Compound  Space group  System  experiment  Functional  Remark  Result
CaAgSb  F-43m  -  -  DFT-PBEsol  -  lowest Γ-point phonon frequency excluding acoustic modes (imaginary reported as negative) 124.3 cm^-1
Zn₂HgCdS₄  No. 111  -  -  DFT-PBEsol  -  theoretical lowest direct bandgap 0.896 eV
Ga₄N₃P  No. 156  -  -  RPA@r2SCAN  -  formation enthalpy -0.4 eV per atom
Ba3As2P4N8O6  P-1  -  -  DFT-PBEsol  -  low-frequency dielectric constant 13
TaGeSi  C2/m  -  -  DFT (LDA)  doubtful: it includes the strain energy of another functional's geometry  formation enthalpy -0.4 eV per atom
Ti₄C₂SbP  No. 187  -  -  r2SCAN-L  -  formation enthalpy -0.9 eV per atom
AgPtZr₆  No. 200  -  -  DFT-PBEsol  -  incompressibility 128 GPa
Cd₃MgS₄  No. 160  (10-10) plane strained biaxially by -3%  -  HISS  without LO-TO splitting  ω_max(Γ) 390 cm^-1
Ti₄Bi₂O₁₁  No. 12  (001) plane strained biaxially by +1%  unstrained Ti4Bi2O11 (C2/c): density 6.1 g/cm³ (single crystal, pycnometric)  DFT-HSE06  -  lattice parameter along the a axis 14.86 angstrom; b-axis length 3.798 angstrom; length of lattice vector c 10.17 angstrom; density 6.258 g/cm^3; average distance from each atom to its closest neighbor 1.937 angstrom; d_min(Bi–first shell) 2.122 angstrom
SrLaPd2Sb2  P-3m1  -  -  PET-OMat-S (machine-learned potential)  -  formation enthalpy -1.0 eV per atom
TiV2C2  C2/m  -  -  PBEsol+DMFT  -  max. long-lived d moment (PM state) 0.115 Bohr magnetons; largest instantaneous d-shell magnetic moment 1.750 Bohr magnetons; m*/m_band 1.183
TiSiO₄  No. 88  -  -  DFT-HSE06  -  density 4.419 g/cm^3; average distance from each atom to its closest neighbor 1.703 angstrom; lattice parameter along the a axis 4.545 angstrom; length of lattice vector c 10.18 angstrom; average distance from the Si site to its 4 nearest neighbors 1.651 angstrom
B2 FeSi  -  -  -  DFT (LDA)  -  V/N 10 Å3/atom
GaAlAsSb  Pmm2  at 1.5 GPa  -  DFT-r2SCAN  without LO-TO splitting  ω_max(Γ) 358 cm^-1
RhLa₂  No. 166  -  -  PET-OMat-S (machine-learned potential)  -  formation enthalpy -0.6 eV per atom
PtSn₂Te₆  No. 164  -  -  rVV10  doubtful  mean density of states in a window of roughly ±0.2 eV centred on E_F 0.625 states/eV per atom